Task: estimate the r2SCAN result for Yb2Pd6In13 (C2/m).
Answer: abs. cross section per particle volume (small sphere in water, 400–700 nm) 15 μm²/μm³ and abs. cross section per particle volume (small sphere in water, 700–1350 nm) 3.7 μm²/μm³

Task: estimate the r2SCAN result for Pd2Cu3Ag2 intermetallic (C2/m, No. 12).
Answer: abs. cross section per particle volume (small sphere in water, 400–700 nm) 23 μm²/μm³ and abs. cross section per particle volume (small sphere in water, 700–1350 nm) 5.0 μm²/μm³

Q: What does r2SCAN give for Ba3Al2Sn3 intermetallic (Cmcm, No. 63)?
A: The abs. cross section per particle volume (small sphere in water, 400–700 nm) is 11 μm²/μm³ and the abs. cross section per particle volume (small sphere in water, 700–1350 nm) is 4.3 μm²/μm³.

Task: estimate the r2SCAN result for Tm3Ni6Ga2 (Im-3m).
Answer: abs. cross section per particle volume (small sphere in water, 400–700 nm) 18 μm²/μm³ and abs. cross section per particle volume (small sphere in water, 700–1350 nm) 4.4 μm²/μm³

Q: What does r2SCAN give for LaYPt4Sn2 intermetallic (P-6m2, No. 187)?
A: The abs. cross section per particle volume (small sphere in water, 400–700 nm) is 21 μm²/μm³ and the abs. cross section per particle volume (small sphere in water, 700–1350 nm) is 7.7 μm²/μm³.

Q: What does r2SCAN give for PdPt5Bi intermetallic (P4/mmm, No. 123)?
A: The abs. cross section per particle volume (small sphere in water, 400–700 nm) is 14 μm²/μm³ and the abs. cross section per particle volume (small sphere in water, 700–1350 nm) is 3.0 μm²/μm³.

Q: What does r2SCAN give for strontium gold gallium germanide (Sr2Au3GaGe4) (P-4m2, No. 115)?
A: The abs. cross section per particle volume (small sphere in water, 400–700 nm) is 18 μm²/μm³ and the abs. cross section per particle volume (small sphere in water, 700–1350 nm) is 6.7 μm²/μm³.

Q: What does r2SCAN give for Au2SnAs (R-3m)?
A: The abs. cross section per particle volume (small sphere in water, 400–700 nm) is 8.1 μm²/μm³ and the abs. cross section per particle volume (small sphere in water, 700–1350 nm) is 1.8 μm²/μm³.

Task: estimate the r2SCAN result for TaSeS2 (Pnma, No. 62).
Answer: abs. cross section per particle volume (small sphere in water, 400–700 nm) 19 μm²/μm³ and abs. cross section per particle volume (small sphere in water, 700–1350 nm) 5.7 μm²/μm³

Q: What does r2SCAN give for Mg3Pt2Al intermetallic (Fd-3m, No. 227)?
A: The abs. cross section per particle volume (small sphere in water, 400–700 nm) is 18 μm²/μm³ and the abs. cross section per particle volume (small sphere in water, 700–1350 nm) is 6.0 μm²/μm³.

Q: What does r2SCAN give for SrZn2GaSn intermetallic (I4mm, No. 107)?
A: The abs. cross section per particle volume (small sphere in water, 400–700 nm) is 12 μm²/μm³ and the abs. cross section per particle volume (small sphere in water, 700–1350 nm) is 6.7 μm²/μm³.

Task: estimate the r2SCAN result for Sc5Zr4Zn intermetallic (P4/mmm, No. 123).
Answer: abs. cross section per particle volume (small sphere in water, 400–700 nm) 18 μm²/μm³ and abs. cross section per particle volume (small sphere in water, 700–1350 nm) 5.8 μm²/μm³

Q: What does r²SCAN+rVV10 give for NiY4TeSe2 (P2/m, No. 10)?
A: The abs. cross section per particle volume (small sphere in water, 400–700 nm) is 16 μm²/μm³ and the abs. cross section per particle volume (small sphere in water, 700–1350 nm) is 13 μm²/μm³.

Task: estimate the r2SCAN result for CrNiIr6 intermetallic (P4/mmm, No. 123).
Answer: abs. cross section per particle volume (small sphere in water, 400–700 nm) 7.4 μm²/μm³ and abs. cross section per particle volume (small sphere in water, 700–1350 nm) 2.6 μm²/μm³

Q: What does r2SCAN give for SrAuZn2Ga (Imm2)?
A: The abs. cross section per particle volume (small sphere in water, 400–700 nm) is 24 μm²/μm³ and the abs. cross section per particle volume (small sphere in water, 700–1350 nm) is 4.2 μm²/μm³.

Task: estimate the r2SCAN result for Mg5Ag4In4 (I4/m).
Answer: abs. cross section per particle volume (small sphere in water, 400–700 nm) 7.6 μm²/μm³ and abs. cross section per particle volume (small sphere in water, 700–1350 nm) 2.1 μm²/μm³

Task: estimate the r2SCAN result for HfAuZn intermetallic (P63/mmc, No. 194).
Answer: abs. cross section per particle volume (small sphere in water, 400–700 nm) 15 μm²/μm³ and abs. cross section per particle volume (small sphere in water, 700–1350 nm) 5.1 μm²/μm³

Task: estimate the r2SCAN result for ZrNi6Zn6 intermetallic (Immm, No. 71).
Answer: abs. cross section per particle volume (small sphere in water, 400–700 nm) 18 μm²/μm³ and abs. cross section per particle volume (small sphere in water, 700–1350 nm) 3.4 μm²/μm³

Task: estimate the r2SCAN result for Sc2Cu2Ga intermetallic (P4/mbm, No. 127).
Answer: abs. cross section per particle volume (small sphere in water, 400–700 nm) 19 μm²/μm³ and abs. cross section per particle volume (small sphere in water, 700–1350 nm) 5.3 μm²/μm³

Q: What does r2SCAN give for praseodymium aluminum germanide (Pr2Al3Ge4) (Cmce, No. 64)?
A: The abs. cross section per particle volume (small sphere in water, 400–700 nm) is 9.4 μm²/μm³ and the abs. cross section per particle volume (small sphere in water, 700–1350 nm) is 3.1 μm²/μm³.

Task: estimate the r2SCAN result for AgIn4 intermetallic (I4/m, No. 87).
Answer: abs. cross section per particle volume (small sphere in water, 400–700 nm) 4.5 μm²/μm³ and abs. cross section per particle volume (small sphere in water, 700–1350 nm) 1.2 μm²/μm³

Task: estimate the r²SCAN+rVV10 result for Ca2AuBi intermetallic (P4/mmm, No. 123).
Answer: abs. cross section per particle volume (small sphere in water, 400–700 nm) 38 μm²/μm³ and abs. cross section per particle volume (small sphere in water, 700–1350 nm) 2.1 μm²/μm³

Q: What does r2SCAN give for palladium boride (Pd5B2) (C2/c, No. 15)?
A: The abs. cross section per particle volume (small sphere in water, 400–700 nm) is 19 μm²/μm³ and the abs. cross section per particle volume (small sphere in water, 700–1350 nm) is 4.8 μm²/μm³.

Q: What does r²SCAN+rVV10 give for lanthanum bismuth selenide (La3Bi2Se) (Immm, No. 71)?
A: The abs. cross section per particle volume (small sphere in water, 400–700 nm) is 11 μm²/μm³ and the abs. cross section per particle volume (small sphere in water, 700–1350 nm) is 5.0 μm²/μm³.